We ran r2SCAN on triclinic CsKSb2SSe3 (space group P1, triclinic) (-0.75% biaxial strain parallel to (001)) and found that its total (electronic + ionic) dielectric constant is 16.6.
We ran PBEsol on tetragonal CaCuTeF (space group P4/nmm, tetragonal) and found that its total (electronic + ionic) dielectric constant is 15.8.
When ZrSn2O6 (space group P-31m) is calculated with r2SCAN, the total (electronic + ionic) dielectric constant is 17.9.
As measured, Ca3V2O8 (II, trigonal, R3c) has a static permittivity of 16.6 (along a, 293 K, at 10 MHz). We ran r2SCAN on monoclinic Ca3V2O8 (space group C2/m, monoclinic) and found that its total (electronic + ionic) dielectric constant is 34.4.